First-principles data

| formula | symmetry | system | functional | remark | result |
|---|---|---|---|---|---|
| BaIn2Ir4Sn4 | #121 | As_Sn center, 1 in 12 | HSE06 | doubtful: it includes the strain energy of another functional's geometry | substitution energy E_sub 0.0 eV |
| Sr2ScPd7P3 | #119 | neutral V_P center (5-fold site), 26-atom cell | PBEsol | - | mean density of states in a window of roughly ±0.4 eV centred on E_F 0.416 states/eV per atom |
| (10-10)-oriented SrNiSi2 surface | #166 | 5.6 Å film | HSE06 | doubtful | E_vac − E_F 3.5 eV |
| CdHgZn2Te4 | #6 | Bi_Te center (next to 2 Cd, 1 Hg and 1 Zn), 1 in 16 | HSE06 | - | computed largest energy gap near the Fermi level 0.818 eV; computed energy of the lowest unoccupied state relative to the highest occupied state 0.000 eV |
| InAl5P4Sb2 | #156 | Ga_Al center (site 1 of 5), 1 in 15 | MS1 | doubtful: it includes the strain energy of another functional's geometry | substitution energy E_sub 0.7 eV |
| Mg2LaPt2 | I4/mmm | - | PBEsol | - | bulk modulus K 92 GPa |
| Mg3Zn8Ga | Cm | neutral Zn vacancy (site 4 of 6), 36-atom cell | r2SCAN | - | avg. 1NN radial relaxation around the defect (+ outward, − inward) -0.134 Å; greatest distance moved by any host atom 0.286 Å |
| Ti2BiSb | P21 | - | HSE06 | - | computed E_g 0.0 eV |
| Co2Al3Si | #227 | Fe_Co center, 1 in 8 | PBEsol | - | substitution energy E_sub 0.1 eV |
| Ga5N2P2Sb | R3m | - | r2SCAN | - | computed E_g 0.0 eV |
| (100)-oriented ordered Rb0.5Li0.5Cl surface | #129 | 4.7 Å film | HSE06 | - | ionization potential 7.5 eV |
| W2Ru2Cu3Ni | #69 | - | PBEsol | - | bulk modulus K 258 GPa |
| Cu5Sn | Cmmm | (100) surface, 7.6 Å film | HSE03 | doubtful: it includes the strain energy of another functional's geometry | surface energy σ 1.1 J/m^2 |
| Rh2Pt7 | P-31m | - | PBEsol | - | C33 429.3 GPa; C44 84.17 GPa; polycrystalline Poisson's ratio ν (Hill average) 0.360; aggregate compressional wave velocity V_P 4.557 km s⁻¹; speed of sound (shear waves, polycrystal) 2.129 km s⁻¹; Debye characteristic temperature from elastic data 291.4 K |
| baddeleyite-type TaNO | - | As_N center, 1 in 16 | PET-OMat-S (machine-learned potential) | - | substitution energy E_sub 5.8 eV |
| LaIr2Al3 | #63 | - | r2SCAN+D3(BJ)-ATM | - | mean density of states in a window of roughly ±0.4 eV centred on E_F 0.434 states/eV per atom |